DFT results

ZrSi2 [Cmcm], B migration by the interstitial mechanism, at rest B takes a site of Si and pushes that atom out, at the highest saddle for diffusion along [001], B next to 2 Si, host Si displaced off the lattice sites | DFT (r2SCAN) | shortest B-Si distance: 1.90 Å | distance of B from the nearest ideal Si site (a vacated one): 1.19 Å | length of B's hop: 2.04 Å
MoSi2 (molybdenum disilicide) [I4/mmm], V_Mo–B complex, 4 Si and 3 Mo around the boron atom | DFT (r2SCAN) | shortest B-Si distance: 1.96 Å | shortest B-Mo distance: 2.44 Å | distance of B from the nearest ideal Si site (an occupied one): 1.66 Å | distance of B from the nearest vacated Mo site: 2.6 Å